O1 Te3 Zn4 (space group P4̄3m, No. 215), +3% biaxial strain in the (001) plane by r2SCAN+SOC => E_strain 9.044 meV/atom, mean in-plane stress σ∥ (positive = tensile) 2.031 GPa
Al1 Au1 (space group P6̄m2, No. 187) by r2SCAN => volume 19 A^3/atom
Cd1 Cl6 Cs2 Sr1 (space group Fm3̄m, No. 225), +1.6% biaxial strain in the (110) plane by r2SCAN+D4 => volume 33 A^3/atom
stannite-type silver zinc tin sulfide, +1.5% biaxial strain in the (001) plane, other dimensions held by CAM-B3LYP (remark: without LO-TO splitting) => top zone-centre optical mode 338 cm-1
Al1 Lu1 O8 Ta2 (space group P2/m, No. 10) by PBEsol => aggregate shear-wave velocity VS 3.483 km s⁻¹, Debye temperature (elastic) 512.8 K
ordered MgSe₀.₅Te₀.₅ (space group P3m1, No. 156), -0.5% biaxial strain in the (0001) plane by HSE06 => calculated VBM–CBM gap 2.6 eV
La1 Mg1 Ni2 P2 (space group P3̄m1, No. 164), -1% biaxial strain in the (11-20) plane by PBEsol => lowest q = 0 optical phonon frequency ν_opt (minus sign if imaginary) 122.8 cm-1
B4P2AsSb (space group P-4m2) by PBEsol (remark: without LO-TO splitting) => top zone-centre optical mode 744 cm-1